DFT results

Calculations on rhombohedral InSbSTe₂ (R3m) with PBE+D3(BJ) yield a formation energy from the elements of -0.22 eV/atom.
Calculations on monoclinic ordered Sn₀.₂₅Ge₀.₅Si₀.₂₅O₂ (C2/m) with MS2 yield an atomic volume of 9.7 Å^3/atom.
With DFT (PBE), we obtain for a two-dimensional (2D) nanosheet of GaSe an a-axis length of 3.814 Å, an avg. NN distance rNN of 2.483 Å, a geometric thickness (center to center of the outermost atoms) of 4.821 Å, a shortest Ga–X distance (X in the first shell) of 2.470 Å and a first-shell Ga bond distance (max.) of 2.496 Å.
With SCAN, we obtain for cubic ordered Al₀.₇₅In₀.₂₅N (Pm3̄m) (remark: doubtful) a mh* (harmonic average over directions) of 0.415 m₀.